HSE06 on r²SCAN geometries run on reduced-density amorphous InGaZnO₄ (ρ = 5.24 g cm⁻³), Ga atom (neighbours O at 1.83, 1.89 and 1.90 Å; H at 1.61 Å; nearest metal Zn at 3.01 Å; 1.61 Å from the defect) at an O vacancy holding two H (charge 0; as two H on metals; the missing O was bonded to 1 In, 1 Ga and 1 Zn; nearest metals Ga at 1.7 Å, Zn at 1.8 Å, In at 2.7 Å, Zn at 2.8 Å and In at 3.5 Å) (remark: such values missed their lab check; a learned potential made the glass) finished: ⁷¹Ga quadrupole coupling C_Q (eQV_zz/h) = 15.4 MHz, EFG tensor asymmetry = 0.18